We ran r2SCAN on a titanium atom occupying a zirconium lattice site (TiZr) in tetragonal Ta2ZrSi2 (P4/mbm, No. 127) (1 in 6) and found that its density of states within about 0.4 eV of the Fermi level is 0.295 states/eV per atom. We ran r2SCAN on Pd3Au2In3 (P63/mcm) and found that its lattice constant a is 7.958 Å. We ran PBEsol on the (111) facet of cubic Pd3Eu (Pm-3m, No. 221) (7.1 Å film) and found that its net moment is 1.60 μB/atom. When monoclinic ZnCu2SiO4 (C2/m, No. 12) is calculated with PBEsol (remark: without LO-TO splitting), the top optical phonon is 763 cm-1.